Crystal & Space group & Functional & net magnetization [μB/atom] \\
\hline
GeH$_{3}$AsO$_{6}$ & P6$_{3}$ & r²SCAN & 0.00 \\
SrGeTeO$_{6}$ & P312 & GGA-PBE & 0.00 \\
WMoCl$_{4}$F$_{2}$ & Cm & r²SCAN+rVV10 & 0.00 \\
TaOF3 & P-1 & r²SCAN+rVV10 & 0.00 \\
CsLuMgTe$_{3}$ & Cmcm & GGA-PBE & 0.00 \\
BeSnGeO$_{4}$ & Cm & r²SCAN & 0.00 \\
ZnCP$_{2}$ & I$\bar{4}$2d & r²SCAN+rVV10 & 0.00 \\
lutetium arsenate & I4$_{1}$/a & HSE & 0.00 \\